DFT results

Rb2Zn2OSe2 (C2/m) was studied in r²SCAN, where its mean electron effective mass equals 0.24 m_e.
rhombohedral MoSnS4 (R3m) was studied in r2SCAN+rVV10 (remark: doubtful: the gap is so narrow that the bands may be inverted), where its mean electron effective mass equals 0.55 m_e.